Simulation summary

At the LAK with a full core hole on r2SCAN geometries level, an O atom (neighbours Ga at 1.82 Å (which has 4 O), Zn at 1.93 Å (5 O), In at 2.26 Å (6 O)) in a-InGaZnO₄ (cooling rate 3 K/ps) (quenched sample #2, defects: none, rearranged to lower energy, broadening: 1 eV, energy calibration: measured ZnO peak) (remark: such values missed their lab check; a learned potential made the glass) shows an O K-edge XANES onset energy at σ = 0.25 Mb of 531.92 eV, an absorption-weighted mean photon energy ⟨E⟩ at the O K edge from 528 to 548 eV of 538.45 eV, an O K-edge XAS peak position (1st of 3 peaks) of 535.0 eV, a hν at the 2nd of 3 O K-edge absorption maxima of 538.3 eV and a photon energy at the 3rd of 3 O K-edge absorption maxima of 546.6 eV.